At the optB88-vdW level, monoclinic BaSrPdPtH8 in Cm, no. 8 shows an orientationally averaged effective hole mass (harmonic average) of 0.746 m₀ and a ΔH_mix relative to Ba2PdPtH8 (C2/m) and Sr2PdPtH8 (C2/m) of 2.450 meV per atom.

At the PBEsol level, rhombohedral HgPb4S5 in R-3m, no. 166 shows an orientationally averaged effective hole mass (harmonic average) of 0.343 m₀.

According to PBEsol, MgSi2O5 in Cmcm (remark: doubtful) has an orientationally averaged effective hole mass (harmonic average) of 2.653 m₀.

According to PBEsol+D3(BJ), LiAlC in F-43m has an orientationally averaged effective hole mass (harmonic average) of 0.429 m₀.

According to PBEsol, tetragonal cesium hexafluoroscandate (Cs3ScF6) in I4/m, no. 87 has an orientationally averaged effective hole mass (harmonic average) of 4.900 m₀ and a maximum zone-centre phonon frequency ω_max of the modelled cell of 485.9 cm^-1.

At the r2SCAN level, ZnNi5V4O16 in C2/m shows an orientationally averaged effective hole mass (harmonic average) of 1.778 m₀, a maximum zone-centre phonon frequency ω_max of the modelled cell of 879.5 cm^-1, a largest on-site spin moment of 1.643 μB and a ΔH_mix relative to Zn3V2O8 (Cmce) and Ni3V2O8 (Cmce) of 1.023 meV per atom.

According to AM05+SOC, cubic LiBeZrAu in F-43m, no. 216 (remark: doubtful) has an orientationally averaged effective hole mass (harmonic average) of 0.851 m₀.

At the WC level, cubic NbRhGe in F-43m, no. 216 shows an orientationally averaged effective hole mass (harmonic average) of 0.408 m₀.

At the N12 level, trigonal TiSiC2 in P3m1, no. 156 shows an orientationally averaged effective hole mass (harmonic average) of 0.261 m₀, an arithmetic mean of the Voigt and Reuss shear moduli of 77.25 GPa, an E_Hill of 203.5 GPa, an elastic tensor component C11 of 356.6 GPa and an elastic tensor component C12 of 133.2 GPa.

According to LDA, rhombohedral Y6MoO12 in R-3, no. 148 has an orientationally averaged effective hole mass (harmonic average) of 2.110 m₀.

According to r2SCAN, tetragonal LaYV2O8 in I-4m2, no. 119 (remark: doubtful) has an orientationally averaged effective hole mass (harmonic average) of 4.186 m₀.

According to LAK, In2Al2As3Sb in R3m (remark: doubtful: the gap is so narrow that the bands may be inverted) has an orientationally averaged effective hole mass (harmonic average) of 0.171 m₀.